First-principles data

Task: estimate the r²SCAN result for Mg at the Σ5 (310)[001] symmetric tilt grain boundary in fcc Cu (1.24 solute atoms per nm²) (remark: this method missed its lab check).
Answer: min. E_seg, E(most stable segregation site) − E(most stable site in bulk Cu) -0.93 eV